Simulation summary

## O vacancy near the interface of m-HfO2(001) on a-SiO2, 1.5 Å into the monoclinic HfO2 from interface 1, total charge 0, reaction: the O vacancy + H2 → 2 H on its cations
HSE results
remark: one path at one site in one model; the H2 is bound to the site; the start is hardly a minimum; not checked against measurements
energy of the initial state relative to the neutral site alone and H2 in the gas: -0.07 eV

## regular Si–O bond near the a-SiO2/a-InGaZnO4 interface (model 2), 2.1 Å into the amorphous SiO2 from interface 1, total charge 0, reaction: Si-O + H2 → Si-H + H-O
r²SCAN results
remark: one path at one site in one model; may include a change elsewhere in the stack; the reactants have a lower arrangement; not checked against measurements
energy of the initial state relative to the neutral site alone and H2 in the gas: 0.15 eV